Calculated properties

According to r2SCAN+rVV10, Fr1 Gd1 Se4 [P4/nbm, no. 125] has a volume of 30 Å³/atom.

At the r2SCAN+U+rVV10 level, CsWBr6 [R3m] shows a bulk over shear modulus of 3.92, a longitudinal sound speed of 1.82 km/s, a transverse sound speed of 0.79 km/s, a mean sound speed of 0.90 km/s, a Debye temperature of 80 K and a minimum lattice thermal conductivity of 0.17 W/(m K).

At the r2SCAN level, C1 Co1 Si1 U1 [P4/nmm, no. 129] shows an electrons per atom (filled shells, U 6d) of 2.7, an electrons per atom (filled shells, U 5f) of 2.7, a band centre from the Fermi level (filled shells, U 5f) of -1.09 eV, an electrons per atom (filled shells, Co 3d) of 8.0, a band centre from the Fermi level (filled shells, Co 3d) of -2.13 eV and an electrons per atom (filled shells, Si 3p) of 2.6.

At the HSE06 level, MgFeTi4O10 [Amm2] shows a sizes of the largest moments within atomic spheres (Fe) of 3.41 μB.

At the r2SCAN+U+rVV10 level, As2 Co1 F12 [P1̄, no. 2] shows a bulk modulus of 29 GPa.

According to r2SCAN+rVV10, Pd4InSb12 [Im-3] has a wavelength (dip in reflectance) of 540 nm and a reflectance (dip in reflectance) of 56 %.

According to r2SCAN, B1 C2 V4 [Cmcm, no. 63] has a formation energy of -0.7 eV/atom.

According to r2SCAN, As1 Pt1 Te1 [P2₁3, no. 198] has a formation energy of -0.4 eV/atom.